DFT results

DFT-PBE run on trigonal InN2Sc (P3m1, no. 156), neutral missing N atom (site 4 of 6), 36-atom supercell, referenced to the pure elements finished: formation enthalpy = 3.80 eV
RPBE run on TaSTe (I-4m2), neutral S vacancy, 24-atom cell, from the pure elements (remark: doubtful: it includes the strain energy of another functional's geometry) finished: formation enthalpy = 3.10 eV
RPBE run on trigonal Hf2N4NbTa (P3m1, no. 156), neutral missing N atom (next to 3 Hf and 3 Ta), 32-atom supercell, referenced to the pure elements (remark: doubtful: it includes the strain energy of another functional's geometry) finished: formation enthalpy = 2.96 eV
PET-OMat-S (machine-learned potential) run on rhombohedral Al2C3Zr5 (R-3m, no. 166), neutral missing Al atom, 30-atom supercell, referenced to the pure elements finished: formation enthalpy = 2.18 eV
DFT-PBEsol run on Ti4In2CN (P-3m1), neutral Ti vacancy (next to 3 C), 32-atom cell, from the pure elements finished: formation enthalpy = 5.16 eV
PBE+D3 run on Al4N2SbP (Pm), neutral P-on-Sb antisite, 32-atom cell, from the pure elements (remark: doubtful: it includes the strain energy of another functional's geometry) finished: formation enthalpy = -1.51 eV
DFT-PBE run on YAl2N3 (P-3m1), neutral N-on-Al antisite, 24-atom cell, from the pure elements finished: formation enthalpy = 8.91 eV
DFT-r2SCAN run on cubic lanthanum hexaboride (LaB6) (Pm-3m, no. 221), neutral La self-interstitial, 28-atom cell, La-rich growth conditions finished: formation enthalpy = 11.47 eV
DFT-r2SCAN run on FeNiB2 (Pmn21), neutral Fe vacancy, 32-atom cell, from the pure elements (remark: doubtful: it includes the strain energy of another functional's geometry) finished: formation enthalpy = 1.22 eV
DFT-PBE run on zeta′-Au5Sn, neutral missing Au atom (next to 9 Au and 3 Sn), 24-atom cell, Au-rich growth conditions (remark: doubtful: it includes the strain energy of another functional's geometry) finished: formation enthalpy = 0.50 eV
PET-OMat-S (machine-learned potential) run on rhombohedral Br4CaSr (R-3m, no. 166), neutral missing Sr atom, 24-atom supercell, referenced to the pure elements finished: formation enthalpy = 7.87 eV
DFT-PBE run on tetragonal GeSiSn2 (P-4m2, no. 115), neutral Si on the Ge site, 32-atom supercell, referenced to the pure elements (remark: doubtful: it includes the strain energy of another functional's geometry) finished: formation enthalpy = 0.20 eV
DFT-PBE run on tetragonal Al6NbTa (P4/mmm, no. 123), neutral Al on the Ta site, 32-atom supercell, referenced to the pure elements finished: formation enthalpy = 2.43 eV
PET-OMat-S (machine-learned potential) run on cubic CaCd3 (Pm-3m, no. 221), neutral missing Cd atom, 32-atom cell, Cd-rich growth conditions finished: formation enthalpy = 0.64 eV
DFT-PBEsol run on trigonal PtSeTe (P3m1, no. 156), neutral Pt self-interstitial, 27-atom supercell, referenced to the pure elements (remark: doubtful) finished: formation enthalpy = 1.64 eV
DFT-PBEsol run on tetragonal MnRbSb (P4/nmm, no. 129), neutral missing Sb atom, biaxial ε_∥ = -1.5%, (001) plane in the ordered lattice's basis, cell size 24 atoms, μ_i at pure-element values finished: formation enthalpy = 3.30 eV